First-principles data

| crystal | symmetry | case | method | calculated bandgap [eV] | measured |
|---|---|---|---|---|---|
| Nb12 Ta2 Ti1 | I4/m | -1.5% [001] uniaxial strain | HSEsol | 0.00 | - |
| Hf2 Nb3 Te4 | Cm | +3.6% shear deformation between [001] and [010] | HISS | 0.00 | - |
| Ag1 Co2 Mg6 | P-3m1 | - | HSE12s | 0.00 | - |
| Cd1 O7 S2 | P-1 | - | r²SCAN | 4.98 | - |
| Pb3 Si3 Sn2 | Amm2 | -0.75% biaxial strain parallel to (001) | HSE | 0.00 | - |
| K1 O1 S2 V2 | P4/mmm | +0.8% biaxial strain parallel to (001) | HSE | 0.00 | - |
| N1 Pu1 Te1 | P4/nmm | +1% biaxial strain parallel to (001) | HSE | 0.00 | - |
| SrLa2SnO6 | R3 | +1% biaxial strain in the (0001) plane | GW (G0W0 from r2SCAN) | 5.27 | - |
| Ti5WZn2 | I4/mmm | - | GGA-PBEsol | 0.00 | - |
| Fe1 In1 O6 Zn3 | R3m | - | EV93 | 0.00 | - |
| Hf2 N2 Se1 | P6₃/mmc | -1.6% biaxial strain parallel to (0001) | GGA-PBEsol | 0.62 | - |
| rhombohedral S | R-3 | +1.5% biaxial strain in the (0001) plane | DSH | 4.28 | unstrained S (Fddd): band gap 2.5 eV |
| Co2 Pd1 Pt4 | I4mm | in the Co₂PdNi₄ lattice | HSE | 0.00 | - |
| Ni5Cu | P-6m2 | +1.5% biaxial strain in the (0001) plane | GGA-PBEsol | 0.00 | - |
| PbHgSe2 | Amm2 | - | HSE | 0.00 | - |
| Al1 Nb2 Ti1 | P4₂/mmc | - | LDA | 0.00 | - |